Computed values

r2SCAN+rVV10 predicts that a (11-20) slab of CoAuO2 in R-3m (4.3 Å thick film) has a magnetic moment of 0.63 Bohr magnetons per atom.
HSE06+D3(BJ) gives a 2D sheet of SnVSe4 in C2/m (1L nanosheet) a magnetic moment of 0.20 Bohr magnetons per atom.
DFT-HSE06 predicts that erbium disilicate (Er2Si2O7) in C2/m has a magnetic moment of 0.55 Bohr magnetons per atom.
DFT-HSE06 gives a (110) slab of Al2AgMn in P4/mmm (5.9 Å thick film) a magnetic moment of 0.87 Bohr magnetons per atom.
r2SCAN+rVV10 gives the (010) surface of Mn2ZrWO8 in Cmmm (3.5 Å film) (remark: not the ground state) a magnetic moment of 0.67 Bohr magnetons per atom.
r2SCAN+rVV10 gives the (001) surface of Pt2Ni in I41/amd (11.4 Å film) a magnetic moment of 0.56 Bohr magnetons per atom.
r2SCAN+rVV10 predicts that the (101) surface of K2MnCl4Br2 in I4/mmm (11.3 Å film) has a magnetic moment of 0.33 Bohr magnetons per atom.
DFT (LDA) predicts that NbMoAl6 in C2/m has a magnetic moment of 0.03 Bohr magnetons per atom.
HSE12s predicts that the (101) surface of Cr2Rh3Zn in P4/mmm (8.5 Å film) has a magnetic moment of 1.17 Bohr magnetons per atom.
DFT-r2SCAN gives the (010) surface of GdTaO4 in P2/c (16.4 Å film) a magnetic moment of 1.17 Bohr magnetons per atom.
DFT-HSE06 predicts that a (100) slab of Hg5Mn2 in P4/mbm (9.7 Å thick film) has a magnetic moment of 1.25 Bohr magnetons per atom.
DFT-r2SCAN predicts that Fe2Pt6Ni in Fmmm has a magnetic moment of 1.09 Bohr magnetons per atom.
DFT-r2SCAN gives a thin (100)-oriented layer of Pt2FeTi (~8 Å thick ({110} of the parent tetragonal lattice), outermost Fe replaced by Ni) (remark: doubtful) a magnetic moment of 0.30 Bohr magnetons per atom.
MS-PBEl gives V4Fe5Ga in P4/mmm a magnetic moment of 0.24 Bohr magnetons per atom.
DFT-r2SCAN predicts that a (110) slab of triclinic copper tungstate in P-1 (6.9 Å thick film) (remark: not the ground state) has a magnetic moment of 0.17 Bohr magnetons per atom.
DFT-HSE06 predicts that the (110) surface of Cu3GeO4 in Pmn21 (8.3 Å film) has a magnetic moment of 0.12 Bohr magnetons per atom.